Calculated properties

At the ωB97M-V//ωB97X-D3(BJ) level, the gas-phase dissociative electron attachment e⁻ + MgCl(OH) → Mg(OH) + Cl⁻ (remark: not checked against measurements) shows a thermochemical threshold energy at 0 K of 1.29 eV.